First-principles data

rhombohedral MnBaS₂O₈ (R3̄, rhombohedral), Cl_O center (3-fold site), 1 of 32 replaced by DFT (PBEsol) (remark: doubtful: the cell isn't fully relaxed) -> net μ_spin per cell 19 μ_B, largest atomic spin magnetic moment 4.352 μ_B
double perovskite YBa₂SbO₆, Sn_Sb center, 1 of 4 replaced by DFT (r2SCAN) (remark: doubtful) -> net μ_spin per cell 0.330 μ_B, largest atomic spin magnetic moment 0.030 μ_B
trigonal HgCd₃Mg₂Te₆ (P3m1, trigonal), In_Hg center, 1 of 4 replaced by DFT (PBEsol) (remark: doubtful: the moment doesn't fit the electron count, so bands are partly filled on this k-mesh) -> net μ_spin per cell 0.555 μ_B, largest atomic spin magnetic moment 0.092 μ_B
CuC₄N₂H₄Cl₂, Cd_Cu center in a sheet, 1 of 4 replaced by r2SCAN+D3(BJ)-ATM -> net μ_spin per cell 3 μ_B, largest atomic spin magnetic moment 0.622 μ_B
hexagonal tungsten sulfoselenide (WSeS) (P6̄m2, hexagonal), W_S⁰ center, 24 atoms/cell by rev-vdW-DF2 -> net μ_spin per cell 2.002 μ_B, largest atomic spin magnetic moment 1.252 μ_B
monoclinic strontium tungstate (SrWO₄) (C2/c, monoclinic), Pt_W center, 1 of 4 replaced by TASK -> net μ_spin per cell 1.995 μ_B, largest atomic spin magnetic moment 0.660 μ_B
TiO2-II (Pbcn), In substituting for Ti, 1 in 16 by r2SCAN+D3(BJ) -> net μ_spin per cell 0.907 μ_B, largest atomic spin magnetic moment 0.090 μ_B
orthorhombic AlGa₅P₆ (Pmm2, orthorhombic), V_P⁰ center (site 3 of 4), 24 atoms/cell by DFT (LDA) (remark: doubtful) -> net μ_spin per cell 0.000 μ_B, largest atomic spin magnetic moment 0.000 μ_B
TaAgS2 (P63/mmc), neutral Ta vacancy, 32-atom cell by DFT (r2SCAN) (remark: doubtful: the moment doesn't fit the electron count, so bands are partly filled on this k-mesh) -> net μ_spin per cell 0.554 μ_B, largest atomic spin magnetic moment 0.053 μ_B
CaAgAsO4 (Cmcm), Mo substituting for As, 1 in 4 by DFT (r2SCAN) (remark: doubtful: the moment doesn't fit the electron count, so bands are partly filled on this k-mesh) -> net μ_spin per cell 0.836 μ_B, largest atomic spin magnetic moment 0.383 μ_B
MgCd2Zn3O6 (Pm), neutral Cd vacancy (site 2 of 2), 24-atom cell by DFT (PBEsol) -> net μ_spin per cell 1.967 μ_B, largest atomic spin magnetic moment 0.416 μ_B
trigonal V₂MnBaLi₂O₈ (P3̄, trigonal), Vac_O⁰ center (5-fold site), 42 atoms/cell by DFT (PBEsol) -> net μ_spin per cell 15 μ_B, largest atomic spin magnetic moment 4.021 μ_B